LAK on r²SCAN geometries run on amorphous indium gallium oxide with an atomic In:Ga ratio of 1:2, Ga atom (bonded to 5 O at 1.91 to 2.00 Å), defect-free, quenched sample 6 (remark: such values missed their lab check; a learned potential made the glass) finished: quadrupole coupling C_Q of ⁷¹Ga = -16.5 MHz
r2SCAN run on amorphous gallium zinc oxide with an atomic Ga:Zn ratio of 1:2, O atom (bonded to 4 Zn; 3.45 Å from the defect) at interstitial H (charge -1; as H on metal; nearest metals Ga at 1.6 Å, Zn at 2.9 Å, Zn at 3.1 Å, Ga at 3.2 Å and Zn at 3.4 Å) (remark: not checked against measurements; a learned potential made the glass; usually not the lowest form at this charge; without the cell's charged background, about 0.2 eV higher per unit of positive charge; with the core hole its sign may differ) finished: initial-state O 1s binding-energy shift (relative to its element's mean in the defect-free film) = -0.02 eV, initial-state O 1s binding-energy shift (relative to the same atom without the defect) = 0.01 eV
r²SCAN+rVV10 run on pristine (-111) facet of m-ZrO2, surface Zr atom (bonded to 6 O, and to Cl of the adsorbate; 1.3 Å below the adsorbate-free surface's top heavy atom; one of 2 alike) beside reacted SiH3Cl (split into SiH3 (on O) and Cl (on Zr)), coverage 0.75 per nm² (remark: other products may be lower) finished: shortest bond length Zr-O = 2.06 Å, longest bond length Zr-O = 2.22 Å, bond length Zr-Cl (to the adsorbate) = 2.59 Å
r2SCAN run on amorphous oxide with a metal composition of In:Ga:Zn = 2:1:1, In atom (neighbours O at 2.03, 2.13, 2.14, 2.17 and 2.23 Å; nearest metal Ga at 3.10 Å; 4.31 Å from the defect) at an O vacancy with one H 3.2 Å away (charge 0; as H on metal; the missing O was bonded to 2 Ga and 1 Zn; the metals nearest to the vacant site are Ga at 1.8 Å, In at 1.9 Å, Zn at 1.9 Å, Ga at 3.2 Å and Ga at 3.3 Å) (remark: not checked against measurements; a learned potential made the glass; this method's Ga and In couplings were 30 to 70% too small in two measured radicals; the isotropic part lacks core polarization; this form is never the stable one in HSE06) finished: isotropic ¹¹⁵In hyperfine coupling = 68.9 MHz, principal ¹¹⁵In hyperfine value (smallest in size) = 67.5 MHz, principal ¹¹⁵In hyperfine value (middle in size) = 67.8 MHz, principal ¹¹⁵In hyperfine value (largest in size) = 71.4 MHz